amorphous gallium-zinc oxide (1:2 Ga:Zn), O atom (bonded to 1 Ga and 3 Zn; 2.88 Å from the defect) at an O vacancy (charge +2; the missing O was bonded to 1 Ga and 3 Zn; nearest metals Zn at 2.5 Å, Zn at 2.7 Å, Zn at 2.8 Å, Zn at 2.9 Å and Ga at 3.0 Å); LAK on r²SCAN geometries (remark: such values missed their lab check; a learned potential made the glass; includes a lasting rearrangement of the glass); nuclear quadrupole coupling constant C_Q of ¹⁷O: 3.30 MHz
amorphous Ga-Zn oxide (Ga:Zn = 1:5), O atom (neighbours Ga at 1.84 Å (which has 4 O), Zn at 2.03 Å (4 O), Zn at 2.09 Å (4 O), Zn at 2.17 Å (3 O); 2.99 Å from the defect) at an O vacancy holding one H (charge +1; as H on metal; the missing O was bonded to 1 Ga and 2 Zn; nearest metals Zn at 1.7 Å, Zn at 1.8 Å, Ga at 2.9 Å, Zn at 3.0 Å and Zn at 3.5 Å); LAK on r²SCAN geometries (remark: such values missed their lab check; a learned potential made the glass); nuclear quadrupole coupling constant C_Q of ¹⁷O: 4.02 MHz; η$_Q$: 0.67